Simulation summary

stibnite Sb2S3 (Pnma), B on Sb's site, on the 4c site with 6 S neighbours at a mean 2.84 Å; HSE06 (remark: a further charge may be stable; a lower state may be missing); lowest stable charge: -2 e
cristobalite-like germanium diselenide (I-42d, tetragonal), Pt interstitial; DD-RSH-CAM (remark: a lower state may be missing; a charge may not be stable; a further charge may be stable; this method missed its lab check); lowest stable charge: -4 e
anatase (titanium dioxide), Er substitutional on Ti; HSE06 (remark: a further charge may be stable; not checked against measurements); lowest stable charge: -1 e
rocksalt lead selenide, C substitutional on Pb; r2SCAN+rVV10 with HSE06 band edges (remark: a lower state may be missing; a further charge may be stable; this method missed its lab check); lowest stable charge: 0.00 e
HZO (Cmmm, orthorhombic), Mn interstitial; DD-RSH-CAM (remark: a lower state may be missing; a charge may not be stable; this method missed its lab check); lowest stable charge: -3 e
Ga3AlP4 (P-43m), Pd on Al's site, an ordered alloy; HSE06 (remark: a charge may not be stable); lowest stable charge: -3 e
YAG (Y3Al5O12) (Ia-3d), Re on Al's site, on the 16a site with 6 O neighbours at a mean 1.92 Å; r2SCAN with HSE06 band edges; lowest stable charge: -2 e
Al1 Ga1 Sb2 (P-4m2, tetragonal), C interstitial, an ordered alloy; HSE06 (remark: a charge may not be stable; a lower state may be missing; this method missed its lab check); lowest stable charge: -2 e